| Compound | Space group | Method | Formation energy [eV/atom] |
|---|---|---|---|
| Pt2TiSe3Te3 | P3m1, trigonal | BEEF-vdW | -0.44 |